First-principles data

When gaseous VCl3(NiPr2) is calculated with PBE0-D3(BJ), the r<sub>min</sub>(V–Cl), centre to ligand is 2.160 angstrom, the longest vanadium-chlorine distance from centre to ligand is 2.176 angstrom, the V-N bond distance, center to ligand is 1.781 angstrom, the IAO net atomic charge on the central vanadium atom is 1.18 e and the q(V) of the central atom from Bader analysis is 1.87 e.